CH3 adlayer on the Co/Si-terminated CoSi(100) surface, in-plane cell area 1.17 nm² by RPBE//rev-vdW-DF2 (remark: not checked against measurements; the surface itself rearranges; lies above a mixture of thinner and denser layers in rev-vdW-DF2) => coverage-averaged adsorption energy at 12.8/nm², per adsorbate, negative when stable -0.43 eV
FeSi-type PdAl by r2SCAN + Boltzmann transport (remark: this method missed its lab check) => carrier mean free path of the electrons at 295 K, as the ρλ product over the electron-phonon resistivity 14.0 nm, current-weighted electron mean free path at 295 K 15.8 nm
F at an interstitial site in amorphous In-Ga-Zn oxide (In:Ga:Zn = 2:3:1 at. ratio), fluoride site at q = -1, F–In bond lengths 2.22 and 2.29 Å, Fermi level at the CBM, referenced to ½F2 by HSE06 (remark: a learned potential made the glass; not checked against measurements; one site in one model) => defect formation energy, q = -1 -3.56 eV
H2O adsorbed on the Ir(211) surface by optB88-vdW//rev-vdW-DF2 (remark: the same calculation in rev-vdW-DF2 missed its lab check on binding energies) => free energy of adsorption with harmonic vibrational contributions at 200 °C and 10 Pa 0.35 eV, free energy of adsorption with harmonic vibrational contributions at 300 °C and 10 Pa 0.55 eV, free energy of adsorption with harmonic vibrational contributions at 400 °C and 10 Pa 0.75 eV
gaseous MoO2(NH2)2, name: diamidodioxomolybdenum by binary-encounter-Bethe (BEB) theory on Hartree-Fock orbitals with an ωB97M-V threshold (remark: not checked against measurements; Hartree-Fock's electronic state may differ from DFT's) => Maxwellian-averaged ionization rate coefficient at an electron temperature of 2 eV 1.6e-16 m³/s, Maxwellian-averaged ionization rate coefficient at an electron temperature of 3 eV 1.5e-15 m³/s, Maxwellian-averaged ionization rate coefficient at an electron temperature of 5 eV 1.1e-14 m³/s, Maxwellian-averaged ionization rate coefficient at an electron temperature of 10 eV 6.5e-14 m³/s
Hf(OtBu)4 adsorbed on bare Mo(110), molecular adsorption, coverage 0.65 nm⁻² by r2SCAN+rVV10 => net atoms-in-molecules (Bader) charge on the adsorbate -0.76 e, change in surface work function due to the adsorbate -1.63 eV
amorphous In-Ga oxide (In:Ga = 3:1), In atom (bonded to 5 O; 3.71 Å from the defect) at an O vacancy (charge 0; the missing O was bonded to 1 In and 2 Ga; nearest metals Ga at 2.0 Å, In at 2.0 Å, Ga at 2.7 Å, Ga at 3.2 Å and In at 3.5 Å) by LAK on r2SCAN geometries (remark: such values missed their lab check, which had only other elements; a learned potential made the glass) => indium-115 quadrupolar coupling C_Q 299 MHz
free-standing GeO2(110) thin film (rutile, P42/mnm, 6 cation layers), clean surface by r2SCAN+rVV10 (remark: not checked against measurements) => effective coordination number (ECoN) of cation layer 1, counted from the surface (average of the two surfaces) 5.3, effective coordination number (ECoN) of cation layer 2, counted from the surface (average of the two surfaces) 6.0, effective coordination number (ECoN) of cation layer 3, counted from the surface (average of the two surfaces) 6.0
gas-phase reaction Ni(tmeda)Cl2 → Ni(tmeda)Cl + Cl, tmeda: tetramethylethylenediamine by r2SCAN-D4//PBE0-D3(BJ) (remark: not checked against measurements) => reaction enthalpy at 298 K 370.8 kJ mol⁻¹
one added water molecule (whole or as two hydroxyls) in amorphous In-Zn oxide (In:Zn = 1:1), charge 0, as two hydroxyls, with O bonded to Zn at 1.96 Å, In at 2.11 Å, and O bonded to In at 2.22 Å, In at 2.23 Å, In at 2.55 Å by r2SCAN (remark: a learned potential made the glass) => ω_max of the defect (harmonic, host fixed) 3574 1/cm, average Bader charge of those O atoms -1.27 e
B4 ZnO, complex of a vacancy on the Zn sublattice and H at an interstitial site (V_Zn–H_i), q = -1 by r2SCAN (remark: such values missed their lab check, which had only other elements) => Zn 2p ΔBE (initial state, defective minus perfect crystal, 3-atom average at 2.9 Å from the defect center) -0.06 eV, Zn 2p binding energy shift relative to defect-free bulk in the initial-state approximation (single atom 3.1 Å from the defect centre) -0.58 eV, Zn 2p ΔBE (initial state, defective minus perfect crystal, 2-atom average at 3.2 Å from the defect center) -0.62 eV, Zn 2p ΔBE (initial state, defective minus perfect crystal, 2-atom average at 3.4 Å from the defect center) -0.65 eV, Zn 2p ΔBE (initial state, defective minus perfect crystal, 2-atom average at 3.6 Å from the defect center) -0.65 eV
InMe3 adsorbed on Si0.5Ge0.5(100), with OH on each dimer's Si and H on its Ge, on alternate sides of the row, molecular adsorption, coverage 0.82 nm⁻² by ωB97M-V//r2SCAN+rVV10 (remark: not checked against measurements; one random arrangement of the alloy; at best metastable, as a reacted form is lower in r2SCAN+rVV10) => adsorption energy, defined as E(adsorbate/surface) − E(surface) − E(free adsorbate) -1.08 eV
polar orthorhombic (Pca21) ZrO2 with Be on 3.12% of the cation sites and compensating vacancies on 1.56% of the O sites, stress-free, one quasi-random Zr31BeO63 cell, lowest unconstrained path found for polarization reversal in 32 formula units by HSE06 on r2SCAN+rVV10 geometries => calculated band-gap energy (at the transition state) 5.6 eV
the reaction CHCHCCHC* → CHCCHC* + CH* on Co(0001) by rev-vdW-DF2 (remark: this method missed its lab check) => activation barrier relative to the adsorbed reactant 1.13 eV
regular Al-O bond near the interface of Al2O3 on Ge(001), 0.9 Å into the amorphous Al2O3 from interface 1, the upper (001) face of Ge against Al2O3, total charge 0, reaction: Al-O + H2 → Al-H + H-O by r2SCAN+rVV10 (remark: one path at one site in one model; the end is hardly a minimum; not checked against measurements) => backward barrier 0.02 eV, reaction energy 2.29 eV
NbSi2 [#180], single Nb self-diffusion hop by the vacancy mechanism, jump vector (0.5, 0, -0.33) in fractional coordinates, jump length 3.25 Å by PBEsol + a wind-force scattering model (remark: the same calculation in r2SCAN missed its lab check; its sign is often wrong in transition metals) => electron-wind coefficient K = Z*_wind ρ for current along the jump (negative for a push along the electron flow) -343 uOhm cm